Calculations on AlHfN2F (No. 187) with GGA-PBE yield a lattice constant a of 3.337 Å, a lattice constant c of 6.111 Å, a density of 7.112 g/cm³, a mean distance to the nearest neighbour of 1.945 Å and a shortest distance between two atoms of 1.840 Å.